DFT results

At the r2SCAN level, L12 ZrIr3 in Pm-3m shows a room-temperature resistivity of 9.4 uOhm cm.
According to r2SCAN, cubic Ba3Nb4O12 in Im-3m has a room-temperature resistivity of 19.0 uOhm cm.
According to r2SCAN, orthorhombic Ca3Mg4Ga4 in Immm has a room-temperature resistivity of 33.0 uOhm cm.
According to r2SCAN, MoB3 in R-3m has a room-temperature resistivity of 19.0 uOhm cm.
According to PBEsol, monoclinic Pd7Se2 in P2_1/c has a room-temperature resistivity of 84.0 uOhm cm.
According to r2SCAN, Nb2SnC MAX phase in P6_3/mmc has a room-temperature resistivity of 18.0 uOhm cm. In the lab, it shows a resistivity of 58 μΩ cm (300 K).
According to PBEsol with spin–orbit coupling, hexagonal LaRhSn in P-62m has a room-temperature resistivity of 100.0 uOhm cm.
According to PBEsol with spin–orbit coupling, WSi in P4/nmm has a room-temperature resistivity of 17.0 uOhm cm.
According to r2SCAN, orthorhombic YNiAl4 in Cmcm has a room-temperature resistivity of 18.0 uOhm cm.
At the r2SCAN level, tetragonal Nb2MoSn in P4_2/mmc shows a room-temperature resistivity of 100.0 uOhm cm.
According to r2SCAN, orthorhombic Al5Si in Cmmm has a room-temperature resistivity of 4.8 uOhm cm.
At the PBEsol with spin–orbit coupling level, Cu3SbSe4 in I-42m shows a room-temperature resistivity of 61.0 uOhm cm.
According to r2SCAN, Ni2GeSi in Pmn21 has a room-temperature resistivity of 11.0 uOhm cm.
According to r2SCAN, Ti2ZnN MAX phase has a room-temperature resistivity of 34.0 uOhm cm.
At the r2SCAN level, BaZnSi in P63/mmc shows a room-temperature resistivity of 60.0 uOhm cm.
According to r2SCAN, tetragonal SrNiSi3 in I4mm has a room-temperature resistivity of 20.0 uOhm cm.